{"compound": "Se", "space_group": "R-3", "method": "PET-OMat-S+D3(BJ) (machine-learned potential)", "energy relative to the P3121 structure [meV/atom]": 28.98}
{"compound": "Te", "space_group": "R-3", "method": "rSCAN", "remark": "doubtful: it includes the strain energy of another functional's geometry", "energy relative to the P3121 structure [meV/atom]": 24.63}